{"compound": "trigonal Cd₂HgS₆Zn₃", "space_group": "P3m1", "method": "hybrid DFT (HSE06)", "formation enthalpy [eV per atom]": -0.76}
{"compound": "tetragonal ordered GaSb₀.₂As₀.₈", "space_group": "I4̄", "method": "MACE-MPA-0 (machine-learned potential)", "formation enthalpy [eV per atom]": -0.30}